a-Si3N4 with 4.3 NH2/nm² and 4.3 NH/nm², surface N atom (bonded to 2 H and Si, and to Si of the adsorbate; 0.8 Å below the adsorbate-free surface's top heavy atom) beside intact adsorbed SiHCl3, coverage = 0.86/nm2 by r2SCAN on r2SCAN+rVV10 geometries (remark: one small patch, and a learned potential made the glass; the surface is metastable, as it has a lower form) => ground-state Bader charge of N -1.65 e, QTAIM charge of N in the presence of the core hole, including the hole's charge -1.51 e